zinc-blende GaAs (F-43m), Si on As's site next to Si on As's site, charge -1, spin 1/2, about C2v symmetry, nucleus: As with 4 Ga at 2.45 to 2.49 Å, 4.01 Å from the atom with the most spin, mean of 2 alike | DD-PBE0 on HSE06 geometries (remark: probably depends on the cell's size) | quadrupole coupling eQVzz/h of ⁷⁵As 13.5 MHz | net spin on the atom (in its Voronoi cell) 0.043 electrons
Al2O3 on GaN(0001), N atom (bonded to 1 H at 1.01 Å and 3 Ga at 1.95 to 1.97 Å; bonded to the added H; 1.2 Å into the GaN from the interface at the Ga face (0001) of GaN) at interstitial H (charge +1; 2.2 Å into the GaN from the interface at the Ga face (0001) of GaN) in a stack | r²SCAN ΔSCF on HSE06 geometries (remark: atoms' shifts narrowly missed their lab check; one small model of the interface; the glass has partly ordered) | core-level N 1s binding-energy shift (relative to the same atom without the defect) 1.29 eV
clean W(110), band of the umbrella of CH3 bonded to C (mixed with the scissor of CH2 bonded to C and Ru; C-C stretch of CH2 bonded to C and Ru; the lower in wavenumber of 2 such; one mode per cell) at the reacting site after the step Ru(dmbd)(CO)3 → Ru(dmbd)(CO)2* + CO* (dmbd = 2,3-dimethylbutadiene), cell area 1.1 nm² | r²SCAN+rVV10 (remark: such values missed their lab check in r2SCAN+rVV10; the product may have lower forms) | harmonic wavenumber 1357 cm-1 | harmonic wavenumber with D in place of H 1040 cm-1
hexagonal lanthana (#164), N on the O site neighboring Ge on the La site, charge +3, spin 1/2, on the O site with 4 La at a mean 2.39 Å, about C1 symmetry, nucleus: La with 6 O at 2.29 to 2.76 Å and 1 N at 2.71 Å, 2.71 Å from the atom with the most spin | DD-PBE0 on HSE06 geometries | net spin on the atom (in its Voronoi cell) 0.004 electrons
hydroxylated α-cristobalite SiO2(101) with 4.9 single silanols per nm², reaction O-Ru(C5H5)* + H2O → O-Ru(OH)* + CpH (co-reactant's ligand exchange; following O-H* + RuCp2 → O-Ru(C5H5)* + CpH; the grafted Ru is bonded to one O and one OH of the surface), 1.63 nm² surface cell | HSE06-D3(BJ)//r²SCAN+rVV10 (remark: not checked against measurements; the product has a lower form) | reaction energy (from the separated reactants to the separated products) 2.34 eV | reaction energy (from the separated reactants to the adsorbed products, before desorption) 0.23 eV | desorption energy of the gaseous product 2.11 eV
SiH4* → SiH3* + H* on Br-precovered, Si-terminated NbSi2(10-12) (6.5 Br/nm²), surface cell area 1.53 nm² | r²SCAN+rVV10//rev-vdW-DF2 (remark: the same calculation in rev-vdW-DF2 missed its lab check on clean surfaces' barriers; the surface itself rearranges; it binds differently on the clean surface) | energy of the transition state less that on the clean surface, both relative to the gas 1.35 eV
the reaction SiH3Cl* → SiH3* + Cl* on Ni-terminated δ-Ni2Si(100) (axes b < a < c) precovered with 13.4 Si per nm², 1.05 nm² cell | harmonic transition-state theory on RPBE//rev-vdW-DF2 | log10 of the reaction probability per collision from the gas (300 °C) -10.8
the reaction SiI3CH3* → CH3* + SiI3* on Si-terminated HfSi(210) (axes b < c < a) | harmonic transition-state theory on optB88-vdW//rev-vdW-DF2 (remark: the same calculation in rev-vdW-DF2 missed its lab check on barriers; it probably has a faster way to split; only an estimate, as no saddle converged) | log10 of the reaction probability per collision from the gas (300 °C) 0.0
amorphous Ga-Zn oxide (Ga:Zn = 1:1), Zn atom (bonded to 4 O; 2.92 Å from the defect) at an O vacancy holding two H (charge +2; as one H on metal and a hydroxyl; the missing O was bonded to 1 Ga and 2 Zn; nearest metals Ga at 1.7 Å, Zn at 2.1 Å, Zn at 2.1 Å, Zn at 2.9 Å and Zn at 3.8 Å) | LAK on r²SCAN geometries (remark: such values missed their lab check; a learned potential made the glass) | quadrupole coupling C_Q of ⁶⁷Zn 27.7 MHz
cubic ScAl (#221), vanadium diffusion via vacancies, substitutional on the Al site, paired with V_Al | r²SCAN (remark: not checked against measurements; the whole cell distorts, so it may depend on the cell's size; an upper bound; activation energies built on it missed their lab check) | migration barrier (in all three dimensions) 2.91 eV | top of the highest hop in which the guest moves (above the lowest guest-vacancy pair) 2.12 eV
tetragonal MgF2 (magnesium fluoride) (#136), rutile type, tensile loading in the [100] direction, transverse and shear stresses relaxed | r²SCAN | distance between the Mg-F neighbours that the load stretches most (at 0% tensile strain) 1.975 Å | distance between the Mg-F neighbours that the load stretches most (at 1% tensile strain) 1.979 Å | distance between the Mg-F neighbours that the load stretches most (at 2.5% tensile strain) 1.986 Å | distance between the Mg-F neighbours that the load stretches most (at 5% tensile strain) 1.999 Å | distance between the Mg-F neighbours that the load stretches most (at 7.5% tensile strain) 2.016 Å | distance between the Mg-F neighbours that the load stretches most (at 10% tensile strain) 2.037 Å
the reaction SiHN(CH3)2* → SiN(CH3)2* + H* on Sc/Si-terminated ScSi(010) (axes c < a < b) | optB88-vdW//rev-vdW-DF2 (remark: the same calculation in rev-vdW-DF2 missed its lab check) | activation barrier from the adsorbed reactant 0.41 eV
hydroxylated (0001) surface of wurtzite ZnO with 5.6 bridging OH groups per nm², N atom (in H3N2; bonded to H and N, and to 2 Zn of the surface) of the adsorbed product of the step OH* + N2H4 → NHNH2* + H2O, at a coverage of 0.92/nm² | HSE06 ΔSCF on r²SCAN+rVV10 geometries (remark: the slab has an unscreened polarization field; the slab's own field lowers the top's lines by roughly 0.2 eV against the substrate's; the product may have lower forms) | core-level N 1s binding energy (from the vacuum level of the adsorbate-free surface, calibrated to one measured line) 402.13 eV
one Si atom on free-standing monolayer h-BN with a vacancy cluster of one N and its three nearest neighbours, at its landing site | HSE06-D3(BJ) on r²SCAN+rVV10 geometries (remark: bonds of the sheet break open) | size of the largest atomic moment that opposes the main one (in its PAW sphere) 0.61 μB | size of the largest atomic moment (in its PAW sphere) 0.61 μB | theoretical gap between the filled and empty levels at Γ (in a periodic sheet of 68 atoms) 2.19 eV
LaAlO3 with an amorphous structure, reaction La-O + CH3OH → La-OCH3 + H-O of one molecule with one La-O bond, one typical site: 2.64 Å bond, attacked La with 7 O neighbors, leaving O with 2 Al and 1 La neighbors, angles to the bond 92° and 113° | r²SCAN+rVV10 (remark: a learned potential made the glass; the attacked bond doesn't fully break) | theoretical gap of the cell at Γ (at the transition state) 3.97 eV | theoretical gap of the cell at Γ (in the product) 3.96 eV
N_O near the SiO2/Al0.25Ga0.75N heterointerface on the polar faces, 2.2 Å into amorphous SiO2 from interface 1 (metal-polar Al0.25Ga0.75N(0001)/SiO2), site bonded to 2 Si | HSE06 (remark: one site in one model) | net spin moment (charge state -2) 1 μB | length of the N atom's shortest bond, to Si (charge state -2) 1.729 Å | intrinsic atomic orbital (IAO) charge of the N atom (charge state -2) -1.10 e | largest Hirshfeld spin of one atom, on Ga (charge state -2) 0.47 μB
NH2 adsorbed on the bare (100) facet of Ni, intact molecule, surface coverage 1.04 nm^-2 | r²SCAN+rVV10 | deformation energy of the surface 0.13 eV | deformation energy of the adsorbate 0.03 eV | interaction energy of the deformed adsorbate and surface -3.61 eV | nonlocal dispersion term of the adsorption energy -0.15 eV | zero-point energy change on adsorption 0.19 eV | highest harmonic wavenumber of the adsorbate 3524 cm-1
glassy InGaZnO4, Zn atom (bonded to 4 O; 2.82 Å from the defect) at an O vacancy holding two H (charge 0; as one H on metal and a hydroxyl; the missing O was bonded to 3 In; nearest metals In at 2.0 Å, In at 2.2 Å, In at 2.3 Å, Zn at 3.0 Å and In at 3.2 Å) | r²SCAN (remark: not checked against measurements; a learned potential made the glass; includes a lasting rearrangement of the glass; with the core hole its sign may differ) | initial-state Zn 1s binding-energy shift (relative to its element's mean in the defect-free film) 0.14 eV | initial-state Zn 1s binding-energy shift (relative to the same atom without the defect) 0.05 eV
pristine surface of amorphous Al2O3, Cl atom (in Cl3Zr; bonded to Zr; one of 2 alike) of reacted ZrCl4 (split into Cl3Zr (on Al and O) and Cl (on Al)), at a coverage of 0.90/nm² | PBEsol ΔSCF on r²SCAN+rVV10 geometries (remark: not checked against measurements; one small patch, and a learned potential made the glass; other products may be lower) | core-level Cl 2p3/2 binding-energy shift (relative to Cl bonded to Zr in gaseous ZrCl4) -1.09 eV
aqueous cleavage of the Si-O bond of SiH-O at a corner of the cage Si4O6, whose other corners bear H (a cluster model of hydrogen silsesquioxane) by F⁻, 3 added explicit waters, c(etchant) = 1 mol/L, along the associative path | LC-ωPBE-D3(BJ)/SMD//B3LYP-D4 (remark: this method missed its lab check; rough, as its top isn't a saddle) | Gibbs energy barrier at 25 °C (largest rise from the reactants or any minimum reached first) 40.6 kJ/mol | log10 of the Eyring rate per bond in s⁻¹ (25 °C, 1 mol/L of etchant) 5.7
amorphous In-Zn oxide (In:Zn = 1:5), O atom (bonded to 1 In and 3 Zn; 3.13 Å from the defect) at an O vacancy (charge 0; the missing O was bonded to 2 In and 2 Zn; nearest metals In at 1.7 Å, Zn at 1.9 Å, Zn at 2.1 Å, In at 2.9 Å and Zn at 3.2 Å) | LAK on r²SCAN geometries (remark: such values missed their lab check; a learned potential made the glass; it may ionize in a larger cell) | quadrupole coupling C_Q of ¹⁷O 1.85 MHz
HfZrO4 (HZO) (#7), Ga on the Hf site neighboring Ga on the Hf site, polar orthorhombic phase, Hf and Zr in alternate (001) planes, charge -1, spin 1/2, about C1 symmetry, nucleus: Ga with 6 O at 1.90 to 2.16 Å, part of the defect, 1.9 Å from the atom with the most spin | HSE06 (remark: this charge is never the stable one) | quadrupole coupling eQVzz/h of ⁶⁹Ga -19.0 MHz | field-gradient asymmetry η 0.70 | net spin on the atom (in its Voronoi cell) -0.011 electrons | net s spin on the atom (in its PAW sphere) -0.007 electrons | net p spin on the atom (in its PAW sphere) -0.008 electrons | net d spin on the atom (in its PAW sphere) 0.001 electrons
N2O adsorbed on Ir(111) already carrying 9.7 O adatoms per square nanometre, surface cell area 1.03 nm² | optB88-vdW//rev-vdW-DF2 (remark: the same calculation in rev-vdW-DF2 missed its lab check on clean surfaces; the search may have missed a lower arrangement of the layer; it binds differently on the clean surface) | change in adsorption energy from the clean surface (positive if weaker) 0.29 eV
decomposition of SiH3Cl* to SiH3* + Cl* over silicon-terminated tetragonal WSi2(112) with preadsorbed oxygen (12.9 atoms/nm²), surface cell area 1.24 nm² | harmonic transition-state theory on r²SCAN+rVV10//rev-vdW-DF2 (remark: the same calculation in rev-vdW-DF2 missed its lab check on clean surfaces' barriers; the surface itself rearranges; may include a further rebuilding of the surface) | log10 of the backward rate constant in s⁻¹ (300 °C, per site at unit coverages) -5.1 | log10 of the reaction probability per collision from the gas (300 °C, if the layer doesn't block it) -13.8
bare Pt(111), N atom (bonded to 2 C and Si, and to Pt of the surface; one of 2 alike) of intact adsorbed SiMe2(NMe2)2, coverage 0.94 per nm² | RPBE ΔSCF on r²SCAN+rVV10 geometries (remark: its lab check passed, but had no case like this) | core-level N 1s binding energy (from the Fermi level, calibrated to one measured line) 399.37 eV
hydroxylated monoclinic HfO2 (001) slab, 7.6 bridging OH per nm², 1.9 OH per nm² replaced by Br, 1.05 nm² surface cell | r²SCAN+rVV10 | mean Br-Hf bond length (added Br bonded to 1 Hf) 2.681 Å
tetragonal ZrSiO4 (zirconium orthosilicate) (#141), Ta on the Zr site | r²SCAN with HSE06 band edges (remark: this method missed its lab check on levels) | zero phonon line (hole capture at charge 0) 4.82 eV | relaxation energy (hole capture at charge 0) 0.89 eV | mean phonon energy (hole capture at charge 0) 96 meV | lower bound on the Huang Rhys factor (hole capture at charge 0) 9.2 | classical barrier to nonradiative capture (hole capture at charge 0) 4.37 eV | emission width at 300 K (hole capture at charge 0) 0.70 eV
adsorbed SiH2I2 on Si-terminated Mo5Si3(110) | r²SCAN+rVV10//rev-vdW-DF2 (remark: the same calculation in rev-vdW-DF2 missed its lab check; some starts fell apart, so it may be short-lived) | adsorption energy (negative if bound) -2.10 eV | formation energy (against HI(g), SiH4(g) and H2(g)) -3.51 eV
oxygen-deficient ferroelectric o-phase Hf0.5Zr0.5O2 (Pca2_1), uncompensated, O-site vacancy fraction 3.12%, (001) layer under equibiaxial strain of -2%, one Hf16Zr16O62 special quasi-random cell, domain-wall-free switching through Pbcm with oxygen displaced across the cation layers | LDA (remark: the same calculation in r2SCAN+rVV10 missed its lab check; real films switch at far lower fields) | intrinsic coercive field from the path's steepest slope (forward) 18.6 MV/cm | intrinsic coercive field from the path's steepest slope (backward) 18.3 MV/cm
sulfur-doped c-BN (F-43m) (S on 1.56% of N sites, 1.3×10²¹ S atoms per cm³), periodic neutral impurities, r2SCAN lattice of the undoped host, spin-orbit coupling neglected | LAK on r²SCAN geometries (remark: the same calculation in HSE06 missed its lab check) | theoretical change in the band gap (undoped host with as many electrons in jellium) -0.022 eV | optical effective mass (undoped host with as many electrons in jellium) 0.425 m_e | unscreened plasma energy (undoped host with as many electrons in jellium) 2.08 eV
polar orthorhombic (Pca21) ZrO2 with Sn on 6.25% of the cation sites, (001) film at -2% biaxial strain, one quasi-random Zr30Sn2O64 cell | r²SCAN+rVV10 | effective coordination number of Sn 6.7 | mean bond length of Sn 2.108 Å | effective coordination number of Zr 6.8 | mean bond length of Zr 2.131 Å | effective coordination number of O 3.4 | mean bond length of O 2.128 Å
a-SiOₓ (x = 1.75, Si40O70 model), reaction Si-O + HBr → Si-Br + H-O of one molecule with one Si-O bond, scission of a representative 1.62 Å bond, with 4 O around the attacked silicon and 2 Si subtending 127° at the leaving oxygen | r²SCAN on r²SCAN+rVV10 geometries (remark: barely checked against measurements; the glass is a bond-switching model; probably about 0.2 eV too low, to judge by coupled cluster on molecules; the attacked bond doesn't fully break) | transition-state energy (relative to the free gas and the empty glass) 1.97 eV | activation barrier (from the molecule's lowest state beside the bond) 1.80 eV